DFT results

zinc-blende indium phosphide in F-43m, #216, Cr incorporated on the In sublattice (Cr_In), spin-polarized, total moment 3 μB at charge state 0 and 4 μB at charge state -1
functional: r²SCAN
mass-weighted atomic displacement between the relaxed 0 and -1 charge states: 2.61 amu^½ Å
maximum ionic displacement between the 0 and -1 charge states: 0.12 Å

interstitial O near the interface of amorphous HfO2 on amorphous InGa3Zn2O8, 0.1 Å into the amorphous HfO2 from interface 2, bonded to 1 In + 2 O at charge +2, bonded to 2 Ga + 1 In + 1 Zn at charge -2
functional: HSE06
remark: one site in one model; one charge is only metastable; the glass itself may hold the carrier; the defect moves or rebonds away from this site; this method missed its lab check; includes rebonding
ΔQ between the relaxed geometries of charge states 0 and -1: 18.3 amu^½ Å

monoclinic hafnium oxide, oxygen divacancy (Vac_O–Vac_O), O sites with 4 Hf ligands, mean bond length 2.20 Å, and 4 Hf ligands, mean bond length 2.20 Å, net spin moment 0 μB when the charge is 0 and 1 μB when it is -1, metastable geometry at charge 0
functional: HSE06
mass-weighted atomic displacement between the relaxed 0 and -1 charge states: 2.39 amu^½ Å
maximum ionic displacement between the 0 and -1 charge states: 0.10 Å

corundum (alumina), Pt incorporated on the Al sublattice (Pt_Al), spin-polarized, total moment 0 μB at charge state +1 and 1 μB at charge state 0
functional: HISS
mass-weighted atomic displacement between the relaxed +1 and 0 charge states: 1.69 amu^½ Å
maximum ionic displacement between the +1 and 0 charge states: 0.20 Å

w-aluminum nitride, vacancy-C pair (Vac_Al–C_N), spin-polarized, total moment 0 μB at charge state 0 and 1 μB at charge state -1, not the lowest-energy structure but a metastable one at charge state -1
functional: HISS
remark: it has rearranged away from the named sites; one charge is never the lowest (negative U); the same atoms are lower as another defect
mass-weighted atomic displacement between the relaxed 0 and -1 charge states: 1.14 amu^½ Å
maximum ionic displacement between the 0 and -1 charge states: 0.12 Å

alpha-quartz silica, Sn-F pair (Sn_Si–F_O), spin-polarized, total moment 1 μB at charge state 0 and 0 μB at charge state -1, not the lowest-energy structure but a metastable one at charge state -1
functional: HISS
remark: it has rearranged away from the named sites
mass-weighted atomic displacement between the relaxed 0 and -1 charge states: 5.39 amu^½ Å
maximum ionic displacement between the 0 and -1 charge states: 0.46 Å

monoclinic zirconia, Tc incorporated on the Zr sublattice (Tc_Zr), spin-polarized, total moment 2 μB at charge state -1 and 1 μB at charge state -2
functional: HISS
remark: the spin is unsure
mass-weighted atomic displacement between the relaxed -1 and -2 charge states: 1.43 amu^½ Å
maximum ionic displacement between the -1 and -2 charge states: 0.11 Å

monoclinic gallium oxide, vacancy-S pair (Vac_Ga–S_O), mean bond lengths 1.84 Å to the 4 O neighbours of the Ga site and 1.87 Å to the 3 Ga neighbours of the O site, net magnetization 1 μB at charge 0 and 0 μB at charge -1
functional: r²SCAN
remark: the same atoms are lower as another defect
mass-weighted atomic displacement between the relaxed 0 and -1 charge states: 3.12 amu^½ Å
maximum ionic displacement between the 0 and -1 charge states: 0.25 Å

bixbyite indium oxide in Ia-3, #206, Os incorporated on the In sublattice (Os_In), In site, CN = 6 (O), d_avg = 2.18 Å, M = 2 μB (q = +3), 3 μB (q = +2), metastable at q = +3
functional: HSE06
mass-weighted atomic displacement between the relaxed +3 and +2 charge states: 1.89 amu^½ Å
maximum ionic displacement between the +3 and +2 charge states: 0.13 Å

HfZrO4 in Pc, Ag on Hf's site, net spin 1 μB at charge -2 and 0 μB at charge -3
functional: HSE06
mass-weighted atomic displacement between the relaxed -2 and -3 charge states: 2.02 amu^½ Å
maximum ionic displacement between the -2 and -3 charge states: 0.17 Å

wurtzite GaN in P63mc, Mn on Ga's site next to interstitial H, net spin 3 μB at charge +2 and 4 μB at charge +1
functional: HSE06
remark: the pair isn't bound at some charges
mass-weighted atomic displacement between the relaxed +2 and +1 charge states: 1.84 amu^½ Å
maximum ionic displacement between the +2 and +1 charge states: 0.14 Å

cubic diamond (carbon), H-Be pair (H_i–Be_C), spin-polarized, total moment 1 μB at charge state 0 and 0 μB at charge state -1
functional: HSE06
mass-weighted atomic displacement between the relaxed 0 and -1 charge states: 0.46 amu^½ Å
maximum ionic displacement between the 0 and -1 charge states: 0.11 Å

hexagonal La2O3 in P-3m1, Cr on La's site, net spin 3 μB at charge 0 and 4 μB at charge -1
functional: HISS
mass-weighted atomic displacement between the relaxed 0 and -1 charge states: 9.10 amu^½ Å
maximum ionic displacement between the 0 and -1 charge states: 0.89 Å

2H-tungsten diselenide, Re incorporated on the W sublattice (Re_W), spin-polarized, total moment 1 μB at charge state 0 and 0 μB at charge state -1
functional: DD-r2SCAN
mass-weighted atomic displacement between the relaxed 0 and -1 charge states: 2.74 amu^½ Å
maximum ionic displacement between the 0 and -1 charge states: 0.13 Å

beta-silicon nitride in P63/m, #176, vacancy-O pair (Vac_N–O_N), N sites with 3 Si ligands, mean bond length 1.73 Å, and 3 Si ligands, mean bond length 1.74 Å, net spin moment 0 μB when the charge is 0 and 1 μB when it is -1, metastable geometry at charge 0
functional: HISS
mass-weighted atomic displacement between the relaxed 0 and -1 charge states: 2.98 amu^½ Å
maximum ionic displacement between the 0 and -1 charge states: 0.47 Å

4H-silicon carbide in P63mc, #186, F-C pair (F_C–C_Si), hk configuration, Si(h) and C(k) sites, total magnetic moment 1 μ_B for q = 0 and 0 μ_B for q = -1
functional: HSE06
mass-weighted atomic displacement between the relaxed 0 and -1 charge states: 1.11 amu^½ Å
maximum ionic displacement between the 0 and -1 charge states: 0.22 Å